First-principles data

DFT-PBE run on YAgSb2 in P4/nmm finished: electronic density of states near the Fermi level (within about 0.2 eV) = 0.308 states/eV per atom
DFT-PBE run on ZrMoN2 in R-3m, on the lattice of TiMoN2 finished: electronic density of states near the Fermi level (within about 0.2 eV) = 0.409 states/eV per atom, ⟨vF⟩ = 6.381 10⁵ m/s